Computed values

Task: estimate the PBEsol result for single-layer SnSe with the SnS-type structure (at +4% strain along the armchair axis with the other axis held, uniform polarization reversal at fixed lattice) (remark: not checked against measurements).
Answer: polarization switching barrier 15.62 meV per 4-atom cell

Task: estimate the r²SCAN+rVV10 result for a one-monolayer-thick SnS nanosheet adopting the SnS structure type (at +4% strain along the armchair axis with the other axis held, uniform polarization reversal at fixed lattice) (remark: not checked against measurements).
Answer: polarization switching barrier 171.06 meV per 4-atom cell

Q: What does r²SCAN+rVV10 give for single-layer GeS with the SnS-type structure (at +4% strain along the armchair axis with the other axis held, uniform polarization reversal at fixed lattice) (remark: not checked against measurements)?
A: The polarization switching barrier is 740.91 meV per 4-atom cell.

Q: What does r²SCAN+rVV10 give for single-layer GeSe with the SnS-type structure (at +4% strain along the zigzag axis with the other axis held, uniform polarization reversal at fixed lattice) (remark: not checked against measurements)?
A: The polarization switching barrier is 352.17 meV per 4-atom cell.